{"compound": "monoclinic Sr5Nb2O10 (strontium niobium oxide)", "space_group": "P21, #4", "system": "native O interstitial (O_i)", "method": "r2SCAN+rVV10", "single-atom oxygen binding energy in the host [eV]": 0.88, "partial atomic volume of a single added O atom [Å3]": -1.6, "change in total magnetization of the cell upon insertion of one O atom [μB]": 0.00}